{"formula": "wurtzite BeO", "sg": "P63mc", "case": "+1.6% biaxial strain in the (10-10) plane", "measured": "unstrained BeO (P63mc): band gap 10.6 eV", "xc": "HSE", "computed smallest valence-to-conduction band gap at the same k-point [eV]": 9.171}
{"formula": "ordered In₀.₅Ga₀.₅Se", "sg": "I222", "xc": "rSCAN", "remark": "doubtful: it includes the strain energy of another functional's geometry", "formation energy [eV/atom]": -0.51}
{"formula": "Pb₃ZrTi₂O₉", "sg": "Cmm2", "case": "shear strain of +4.5% between the [010] and [100] directions", "xc": "HSEsol", "computed smallest valence-to-conduction band gap at the same k-point [eV]": 4.069}
{"formula": "ordered SnGePI₀.₅Br₀.₅", "case": "two-dimensional (2D) nanosheet", "xc": "r²SCAN+D3(BJ)", "computed E_gap [eV]": 1.14}
{"formula": "IF₃", "sg": "Cmc2₁", "case": "shear strain of +4.5% between the [001] and [010] directions", "xc": "DFT-LDA", "electron effective mass m* [m_0]": 3.07}
{"formula": "Co3Cu3Sn2", "sg": "Pmm2", "case": "+2.4% uniaxial strain along [100]", "xc": "GGA-PBEsol", "cell volume per atom [Å³ per atom]": 13.1}
{"formula": "Ni₂Cu₃", "sg": "C2/m", "case": "ε_biax = +1.5% in the (100) plane, all other strains zero", "xc": "GGA-PBE", "remark": "doubtful", "average DOS within approximately ±0.2 eV of the Fermi level [states/eV per atom]": 0.798}
{"formula": "Ta₂O₅", "sg": "Pmmn", "case": "ε_biax = +2.25% in the (001) plane, all other strains zero", "xc": "PET-OMat-S (machine-learned potential)", "remark": "without LO-TO splitting", "maximum zone-center phonon frequency (no LO-TO splitting) [1/cm]": 885}